DFT results

[RPA+ on HSE06's orbitals] MgO, F migration by the interstitial mechanism, rock-salt, charge +1 (remark: At the highest saddle the closed shell isn't the lowest electronic state; this method missed its lab check): three-dimensional diffusion barrier = 2.82 eV
[DFT (r2SCAN)] HfO2, Co migration by the interstitial mechanism, monoclinic, charge 0, unpaired electrons: 1 (remark: this method missed its lab check): E_mig (within the (1 0 0) plane) = 2.13 eV
[hybrid DFT (HSE06)] silicon, W interstitial migration, 1+ charge state, unpaired electrons: 1 (remark: If the spin changes on the way, to 3 unpaired electrons, the barrier in r2SCAN could be as low as 2.05 eV; If the spin changes on the way, to 3 unpaired electrons, the barrier in HSE06 could be as low as 1.92 eV): three-dimensional diffusion barrier = 2.12 eV
[CCSD(T) embedded in RPA+] monoclinic zirconia, H interstitial migration, 1- charge state (remark: this method missed its lab check): E_mig (within the (1 0 0) plane) = 1.55 eV